{"formula": "chlorine-passivated germanium (111) surface", "case": "reaction H(g) + Cl* → HCl(g) (abstraction by a radical) at a surface Ge atom, surface cell area 1.25 nm²", "xc": "transition-state theory on HSE06-D3(BJ)//r2SCAN+rVV10", "remark": "r2SCAN+rVV10 missed its lab check on barriers", "common logarithm of the barrier-crossing frequency per free site, in s⁻¹, from the gas at 1 Torr and 300 °C": 5.1, "common logarithm of the barrier-crossing frequency per free site, in s⁻¹, from the gas at 1 Torr and 400 °C": 5.3, "common logarithm of the barrier-crossing frequency per free site, in s⁻¹, from the gas at 1 Torr and 500 °C": 5.5}
{"formula": "a-SiO2 with 4.1 surface OH sites per nm²", "case": "etch step (*O)2Si(OH)2 + H2O(g) → (*O)Si(OH)3 + *OH (H2O breaking the Si-O back bond; once the site has reacted with 1 H2O), Si site with initial Si-O bond lengths of 1.61, 1.63, 1.63 and 1.63 Å, cleavage of the 1.63 Å bond, 1.45 nm² surface cell", "xc": "transition-state theory on HSE06-D3(BJ)//r2SCAN+rVV10 with a CCSD(T) cluster correction", "remark": "r2SCAN+rVV10 missed its lab check on barriers; one patch of a glass that a learned potential made; one site of one small amorphous model; the surface is metastable, as it has a lower form", "log10 of the elementary-step rate per free surface site in s⁻¹ from the gas at p = 1 Torr and T = 250 °C": -9.4, "log10 of the elementary-step rate per free surface site in s⁻¹ from the gas at p = 1 Torr and T = 600 °C": -5.0, "log10 k (k in s⁻¹, reaction from the adsorbed state, 25 °C)": -17.7, "log10 k (k in s⁻¹, reaction from the adsorbed state, 250 °C)": -5.0, "log10 k (k in s⁻¹, reaction from the adsorbed state, 600 °C)": 1.7}
{"formula": "Cl-terminated Si(100)-(2×1) (one Cl per dimer atom)", "case": "etch step (*O)(*Si)(*SiCl)SiCl + Cl2(g) → (*O)(*Si)SiCl2 + *SiCl2 (Cl2 breaking the Si-Si dimer bond; O inserted in one of its back bonds), 1.18 nm² supercell", "xc": "transition-state theory on rev-vdW-DF2//r2SCAN+rVV10", "remark": "r2SCAN+rVV10 missed its lab check on barriers; a lower path may exist", "log10 of the elementary-step rate per free surface site in s⁻¹ from the gas at p = 1 Torr and T = 25 °C": -2.5, "log10 of the elementary-step rate per free surface site in s⁻¹ from the gas at p = 1 Torr and T = 250 °C": -0.4, "log10 of the elementary-step rate per free surface site in s⁻¹ from the gas at p = 1 Torr and T = 600 °C": 0.9, "log10 k (k in s⁻¹, reaction from the adsorbed state, 25 °C)": 4.3, "log10 k (k in s⁻¹, reaction from the adsorbed state, 250 °C)": 7.6}
{"formula": "4H-SiC (0001) surface with the remaining sites H-covered", "case": "reaction H(g) + CH3* → CH4(g) (abstraction by a radical) at a surface Si atom, neighbouring Si atom carrying H, lateral cell area 0.98 nm²", "xc": "transition-state theory on r2SCAN+rVV10", "remark": "this method missed its lab check on barriers", "common logarithm of the barrier-crossing frequency per free site, in s⁻¹, from the gas at 1 Torr and 1100 °C": 2.7, "common logarithm of the barrier-crossing frequency per free site, in s⁻¹, from the gas at 1 Torr and 1350 °C": 3.2, "common logarithm of the barrier-crossing frequency per free site, in s⁻¹, from the gas at 1 Torr and 1600 °C": 3.6}
{"formula": "β-Si3N4(0001) surface terminated with 6.0 F and 6.0 NH per nm²", "case": "ligand transfer F* + BCl3 → Cl* + BFCl2, which hands Cl to a top Si atom (originally bonded to 3 N and 1 F), surface unit cell of 1.50 nm²", "xc": "transition-state theory on ωB97M-V//r2SCAN+rVV10", "remark": "r2SCAN+rVV10 missed its lab check on barriers", "log10 of the gas-surface reaction rate per open site in s⁻¹ at 1 Torr and 150 °C, gas phase as the initial state": -13.4, "log10 of the gas-surface reaction rate per open site in s⁻¹ at 1 Torr and 250 °C, gas phase as the initial state": -10.7, "log10 of the gas-surface reaction rate per open site in s⁻¹ at 1 Torr and 350 °C, gas phase as the initial state": -8.8, "log10 of the surface reaction rate constant in s⁻¹ at 150 °C, from the adsorbed state": -7.0, "log10 of the surface reaction rate constant in s⁻¹ at 250 °C, from the adsorbed state": -3.5, "log10 of the surface reaction rate constant in s⁻¹ at 350 °C, from the adsorbed state": -1.1}